| Compound | Case | Theory | Remark | Initial-state part of the Hf 4f7/2 shift (relative to the substrate's own line) [eV] |
|---|---|---|---|---|
| HfO2(-111) (monoclinic, hydroxylated, 2.3 terminal OH nm⁻² + 2.3 bridging OH nm⁻²) | surface Hf atom (bonded to 6 O, and to N of the adsorbate; 1.8 Å below the adsorbate-free surface's top heavy atom; one of 2 alike) beside the adsorbed product of the step O-H* + Sn(NMe2)4 → O-Sn(NMe2)3* + HNMe2, at a coverage of 0.76/nm² | r²SCAN ΔSCF on r²SCAN+rVV10 geometries | its lab check passed, but had no case like this; the product may have lower forms; less sure for a transition metal in a compound | 0.07 |